Calculated properties

- C14H10IN3O2 [No. 2]: r²SCAN+rVV10 nearest neighbours (C–H) 1.08 Å, nearest neighbours (O–N) 1.23 Å, nearest neighbours (C–N) 1.29 Å, nearest neighbours (C–C) 1.38 Å, nearest neighbours (C–I) 2.11 Å
- Cs2ZnZrS4 [Fddd]: r²SCAN+rVV10 nearest neighbours (Zn–S) 2.36 Å, nearest neighbours (Zr–S) 2.40 Å, nearest neighbours (Cs–S) 3.66 Å
- LiVN2 [No. 33]: r²SCAN nearest neighbours (V–N) 1.79 Å, nearest neighbours (Li–N) 2.08 Å
- Co2Be [I4/mmm]: r²SCAN nearest neighbours (Co–Be) 2.27 Å
- YbRuB4 [No. 55]: r²SCAN nearest neighbours (B–B) 1.73 Å, nearest neighbours (Ru–B) 2.25 Å, nearest neighbours (Yb–B) 2.60 Å
- NaAm3Ti2Sb2O14 [C2/m]: r²SCAN nearest neighbours (Ti–O) 1.95 Å, nearest neighbours (Sb–O) 1.97 Å, nearest neighbours (Am–O) 2.22 Å, nearest neighbours (Na–O) 2.28 Å
- ThPt4Ge12 [Im-3]: r²SCAN nearest neighbours (Pt–Ge) 2.49 Å, nearest neighbours (Th–Ge) 3.33 Å
- BaYb2O4 [No. 62]: r²SCAN nearest neighbours (Yb–O) 2.21 Å, nearest neighbours (Ba–O) 2.70 Å
- SrPd4Sn2 [No. 140]: r²SCAN nearest neighbours (Pd–Sn) 2.72 Å, nearest neighbours (Sr–Pd) 3.21 Å
- Sc2Au3In [No. 164]: r²SCAN nearest neighbours (Sc–Au) 2.81 Å, nearest neighbours (Au–In) 2.92 Å
- CsLiSi2O5 [P21]: r²SCAN nearest neighbours (Si–O) 1.57 Å, nearest neighbours (Li–O) 1.90 Å, nearest neighbours (Cs–O) 2.91 Å
- CdPuF6 [No. 166]: r²SCAN+U nearest neighbours (Pu–F) 2.16 Å, nearest neighbours (Cd–F) 2.22 Å
- Ba7Ru4O15Br2 [R-3m]: r²SCAN nearest neighbours (Ru–O) 1.87 Å, nearest neighbours (Ba–O) 2.55 Å, nearest neighbours (Ba–Br) 3.31 Å
- SrZrBi3 [No. 57]: r²SCAN+rVV10 nearest neighbours (Zr–Bi) 2.99 Å, nearest neighbours (Bi–Bi) 3.28 Å, nearest neighbours (Sr–Bi) 3.48 Å
- LaMg4In2 [No. 136]: r²SCAN nearest neighbours (Mg–In) 2.89 Å, nearest neighbours (La–In) 3.48 Å
- Hf5NbRu6 [No. 71]: r²SCAN nearest neighbours (Hf–Ru) 2.76 Å, nearest neighbours (Nb–Ru) 2.76 Å
- Tl3DySb2S6 [No. 12]: r²SCAN+rVV10 nearest neighbours (Dy–S) 2.74 Å, nearest neighbours (Sb–S) 2.75 Å, nearest neighbours (Tl–S) 3.18 Å
- AgAl11O17 [No. 63]: r²SCAN nearest neighbours (Al–O) 1.68 Å, nearest neighbours (Ag–O) 2.73 Å
- Sr3InSn3 [No. 12]: r²SCAN nearest neighbours (Sn–Sn) 2.96 Å, nearest neighbours (In–Sn) 2.97 Å, nearest neighbours (Sr–Sn) 3.34 Å, nearest neighbours (Sr–In) 3.48 Å
- MnFeRuAl [No. 216]: r²SCAN nearest neighbours (Fe–Al) 2.56 Å, nearest neighbours (Mn–Fe) 2.56 Å, nearest neighbours (Ru–Al) 2.56 Å
- CaZrTi2O7 [P-1]: r²SCAN nearest neighbours (Ti–O) 1.80 Å, nearest neighbours (Zr–O) 2.02 Å, nearest neighbours (Ca–O) 2.38 Å
- Y3Au2Zn9 [No. 71]: r²SCAN nearest neighbours (Zn–Zn) 2.45 Å, nearest neighbours (Au–Zn) 2.62 Å, nearest neighbours (Y–Zn) 3.03 Å
- Sr2Rh4GaGe3 [No. 115]: r²SCAN nearest neighbours (Rh–Ge) 2.48 Å, nearest neighbours (Rh–Ga) 2.51 Å, nearest neighbours (Sr–Rh) 3.26 Å
- Cs2Ce2US6 [No. 12]: r²SCAN+rVV10 nearest neighbours (U–S) 2.72 Å, nearest neighbours (Ce–S) 2.85 Å, nearest neighbours (Cs–S) 3.52 Å